First-principles data

Compound	Space group	System	Method	Remark	Result
ScVAs2Cl2	Pm	sheet, 1 layer	LDA	doubtful	work function 5.3 eV
beta-silicon nitride	-	substitutional Se on the N site (site 2 of 2), substitution level 1/16	PBE+D3(BJ)	doubtful: it includes the strain energy of another functional's geometry	substitution energy 6.6 eV
Se5S4	P1	-	PBE+D3(BJ)	doubtful	hole mass (harmonic mean over directions) 0.390 m_e
GeSi3	R3m	neutral Si vacancy (next to 4 Si), supercell size: 28 atoms, chemical potential limit: Ge-rich	MACE-MPA-0 (machine-learned potential)	-	formation energy 2.2 eV
LaYO3	P-3m1	(11-20) surface, 5.7 Å film	GGA-PBE	-	ionization potential 3.6 eV
YScTa2O8	P2	neutral antisite Sc on the Ta sublattice (site 2 of 2), 24-atom supercell, elemental reference states	PET-OMat-S (machine-learned potential)	-	formation energy 4.0 eV
HfSiTe4	Cmc21	(110) surface, 11.4 Å film	GGA-PBE	-	ionization potential 4.7 eV
zinc-blende SiGe	F-43m	(110) surface, 7.9 Å film, hydrogen-capped	GGA-PBE	-	ionization potential 4.6 eV